Calculations on the reaction CH2CH* + O* → C2H2* + OH* on Ir(211) with harmonic transition-state theory on RPBE//rev-vdW-DF2 yield a log10 of the forward rate constant in s⁻¹ (200 °C, per site at unit coverages) of -10.5, a log10 of the forward rate constant in s⁻¹ (300 °C, per site at unit coverages) of -6.5, a log10 of the forward rate constant in s⁻¹ (400 °C, per site at unit coverages) of -3.7 and a log10 of the backward rate constant in s⁻¹ (300 °C, per site at unit coverages) of -4.5.
With HSE06 on r2SCAN geometries, we obtain for an O atom (bonded to 2 In and 1 Ga; 2.78 Å from the defect) at an O vacancy holding one H (charge +1; as H on metal; the missing O was bonded to 1 In, 1 Ga and 1 Zn; nearest metals Zn at 1.7 Å, Ga at 2.0 Å, In at 2.6 Å, Ga at 3.1 Å and Ga at 3.2 Å) in amorphous oxide with a metal composition of In:Ga:Zn = 1:3:2 (remark: such values missed their lab check; a learned potential made the glass) a quadrupole coupling C_Q of ¹⁷O of 5.81 MHz.
With RPBE on r2SCAN+rVV10 geometries, we obtain for W single atom on pristine 1H-phase WS2 monolayer, free-standing (remark: the same calculation in r2SCAN+rVV10 missed its lab check) an energy relative to the free atom (at the transition state for passing through) of 1.49 eV.
With DD-RSH-CAM, we obtain for Sb on Sn's site in rutile SnO2 (P42/mnm) a distance from the Sb atom to its nearest neighbour, O (charge +1) of 1.99 Å and a displacement of the Sb atom from the lattice site (charge +1) of 0.00 Å.
With scalar-relativistic ωB97M-V, we obtain for the Li + Mn system (two neutral atoms in free space) (lowest state found, E(AB) − E(A) − E(B)) (remark: not checked against measurements) an interaction energy (0.07 Å apart) of 9428.8 eV, an interaction energy (0.1 Å apart) of 5562.4 eV, an interaction energy (0.125 Å apart) of 3913.7 eV, an interaction energy (0.15 Å apart) of 2892.9 eV, an interaction energy (0.2 Å apart) of 1714.9 eV and an interaction energy (0.25 Å apart) of 1076.9 eV.
With PBEsol ΔSCF on r2SCAN geometries, we obtain for a Ti atom (bonded to 4 N at 1.96 to 2.12 Å and 1 O at 2.09 Å; 3.2 Å from the defect's centre; in the electrode's outer plane) at Al on N's site (2.4 Å into the monoclinic HfO2(010) from the electrode's outer plane) in a stack of monoclinic HfO2(010) between TiN(001) electrodes with 3.7 more O per nm² (remark: atoms' shifts narrowly missed their lab check; one small model of the interface; includes a wider rearrangement of the stack; atoms move off their sites) a core-level Ti 2p3/2 binding energy (from the Fermi level, calibrated to one measured line) of 455.61 eV, a core-level Ti 2p binding-energy shift (relative to the mean line inside the electrode without the defect) of 0.18 eV, an initial-state part of the Ti 2p shift (relative to the mean line inside the electrode without the defect) of 0.16 eV and a final-state (screening) part of the Ti 2p shift (relative to the mean line inside the electrode without the defect) of 0.02 eV.
With PBEsol + Boltzmann transport with a constant mean free path, we obtain for fcc copper (crystal structure from r2SCAN) (remark: not checked against measurements) a transverse orbital magnetoresistance Δρ/ρ (averaged over three axes, with field times mean free path at 100 T nm) of 0.027 %, a transverse orbital magnetoresistance Δρ/ρ (averaged over three axes, with field times mean free path at 1000 T nm) of 2.0 %, a longitudinal orbital magnetoresistance Δρ/ρ (averaged over three axes, with field times mean free path at 100 T nm) of 0.063 % and a longitudinal orbital magnetoresistance Δρ/ρ (averaged over three axes, with field times mean free path at 1000 T nm) of 4.7 %.
Calculations on a C atom (bonded to H and 2 C; one of 3 alike) of intact adsorbed pyridine on amorphous Al2O3 with 7.2 F atoms/nm² (adsorbed at an areal density of 0.90/nm²) with r2SCAN+rVV10 (remark: one small patch, and a learned potential made the glass; the surface is metastable, as it has a lower form) yield a bond length C-H of 1.08 Å, a shortest bond length C-C of 1.38 Å, a longest bond length C-C of 1.39 Å and a height above the adsorbate-free surface's top heavy atom of 2.2 Å.